When the gas-phase reaction SeH(tBu) → SeH2 + Me2C=CH2 is calculated with CCSD(T)//PBE0-D3(BJ) (remark: not checked against measurements), the ΔH‡_298K for a single step is 227.0 kJ mol⁻¹.
We ran PBE0-D3(BJ)//ωB97M-V on the gas-phase reaction AlHMe2 + HF → AlMe2F + H2 (remark: not checked against measurements; the reactants first form a complex; the barrier from the reactants' complex may be much higher) and found that its one-step enthalpic barrier at 298 K, measured from the isolated reactants is -44.5 kJ mol⁻¹.
We ran ωB97M-V//ωB97X-D3(BJ) on the gas-phase silylation Rh(EtCp)(CO)2 + SiH4 → Rh(SiH3)(CO)2 + EtCpH (EtCpH: 1-ethylcyclopentadiene) (remark: not checked against measurements; part of the path wasn't followed, so the barrier may be higher) and found that its enthalpy barrier at 298 K with respect to the free reactants on the singlet potential energy surface is 141.0 kJ mol⁻¹.
We ran r2SCAN-D4//ωB97X-D3(BJ) on the gas-phase oxidative-addition pathway from Ni(CO)<sub>3</sub> + SiH<sub>2</sub>Cl<sub>2</sub> to Ni(SiH<sub>2</sub>Cl)Cl(CO)<sub>3</sub> (remark: the same calculation in ωB97M-V missed its lab check on activation energies) and found that its enthalpy barrier at 298 K with respect to the free reactants on the singlet potential energy surface is 92.5 kJ mol⁻¹.
When the gas-phase reaction InMe2(NHtBu) → InMe2(NH2) + Me2C=CH2 is calculated with PBE0-D3(BJ) (remark: not checked against measurements), the ΔH‡_298K for a single step is 260.4 kJ mol⁻¹ and the one-step entropy change on activation at 298 K and 1 bar is 5 J/(mol K).
We ran PBE0-D3(BJ)//ωB97X-D3(BJ) on the homogeneous gas reaction in which PtCl2(CO)2 and SiH2I2 swap ligands to yield PtClI(CO)2 and SiH2ClI (remark: not checked against measurements) and found that its enthalpy barrier at 298 K with respect to the free reactants on the singlet potential energy surface is 62.8 kJ mol⁻¹.
We ran PW6B95-D3(BJ)//ωB97X-D3(BJ) on the gas-phase reaction Ru(C2H5)Cp(CO) + SiH3OH → RuH(OSiH3)(C2H5)Cp(CO) (second reactant: a molecular model of a lone silanol, in its smallest model; surface modeled: silica) (remark: not checked against measurements) and found that its enthalpy barrier at 298 K with respect to the free reactants on the singlet potential energy surface is 82.6 kJ mol⁻¹.
We ran r2SCAN-D4//ωB97X-D3(BJ) on the gas-phase insertion reaction of GeH<sub>2</sub> with SiH<sub>4</sub> giving GeH<sub>3</sub>SiH<sub>3</sub> (remark: the same calculation in ωB97M-V missed its lab check on activation energies) and found that its enthalpy barrier at 298 K with respect to the free reactants on the singlet potential energy surface is -46.0 kJ mol⁻¹.
When the gas-phase reaction Hf(OMe)3(OEt) → HfH(OMe)3 + MeCHO is calculated with r2SCAN-D4//ωB97M-V (remark: not checked against measurements; the saddle lies below the separated products), the ΔH‡_298K for a single step is 193.9 kJ mol⁻¹.
When the vapor-phase ligand metathesis of HfF<sub>4</sub> with SiH<sub>2</sub>Cl<sub>2</sub> giving HfClF<sub>3</sub> and SiH<sub>2</sub>ClF is calculated with r2SCAN-D4//ωB97X-D3(BJ) (remark: not checked against measurements), the enthalpy barrier at 298 K with respect to the free reactants on the singlet potential energy surface is 24.3 kJ mol⁻¹.
When the vapor-phase ligand metathesis of WF<sub>6</sub> with Si<sub>2</sub>H<sub>6</sub> giving WHF<sub>5</sub> and SiH<sub>3</sub>SiH<sub>2</sub>F is calculated with ωB97M-V//ωB97X-D3(BJ) (remark: not checked against measurements), the enthalpy barrier at 298 K with respect to the free reactants on the singlet potential energy surface is 111.4 kJ mol⁻¹.
We ran RPBE//PBE0-D3(BJ) on the gas-phase reaction SiH3OCH(CH2N(CH3)2)(CH3) → CH3N(CH3)CH2C(CH3)O + SiH4 (remark: the same calculation in ωB97M-V missed its lab check on main-group barriers) and found that its activation enthalpy ΔH‡ at 298 K, one step is 224.5 kJ mol⁻¹.
When the gas-phase reaction GaH2(OiPr) → GaH2(OH) + propene is calculated with ωB97M-V//PBE0-D3(BJ) (remark: not checked against measurements), the ΔH‡_298K for a single step is 257.1 kJ mol⁻¹, the Gibbs free energy of activation at 298 K and 1 bar (one step) is 254 kJ mol⁻¹, the Gibbs free energy of activation at 500 K and 1 bar (one step) is 252 kJ mol⁻¹ and the Gibbs free energy of activation at 700 K and 1 bar (one step) is 250 kJ mol⁻¹.
We ran ωB97M-V//PBE0-D3(BJ) on the gas-phase reaction Ti(NMe2)4 + NH3 → Ti(NH2)(NMe2)3 + HNMe2 (remark: not checked against measurements; the barrier from the reactants' complex may be much higher) and found that its one-step enthalpic barrier at 298 K, measured from the isolated reactants is 55.0 kJ mol⁻¹, its activation Gibbs energy ΔG‡ at 298 K and 1 bar for a single step, with separated reactants as the zero of energy is 102 kJ mol⁻¹, its activation Gibbs energy ΔG‡ at 500 K and 1 bar for a single step, with separated reactants as the zero of energy is 133 kJ mol⁻¹ and its activation Gibbs energy ΔG‡ at 700 K and 1 bar for a single step, with separated reactants as the zero of energy is 162 kJ mol⁻¹.
We ran ωB97M-V//PBE0-D3(BJ) on the gas-phase reaction ZnCl(NHtBu) → ZnCl(NH2) + Me2C=CH2 (remark: not checked against measurements) and found that its ΔH‡_298K for a single step is 279.8 kJ mol⁻¹, its Gibbs free energy of activation at 298 K and 1 bar (one step) is 280 kJ mol⁻¹, its Gibbs free energy of activation at 500 K and 1 bar (one step) is 281 kJ mol⁻¹ and its Gibbs free energy of activation at 700 K and 1 bar (one step) is 282 kJ mol⁻¹.
We ran PBE0-D3(BJ)//ωB97M-V on the gas-phase reaction Ir(EtCp)(cod) + NH3 → Ir(NH2)(cod) + EtCpH (cod: 1,5-cyclooctadiene) (remark: not checked against measurements; the saddle lies below the separated products; the barrier from the reactants' complex may be much higher) and found that its one-step enthalpic barrier at 298 K, measured from the isolated reactants is 129.7 kJ mol⁻¹.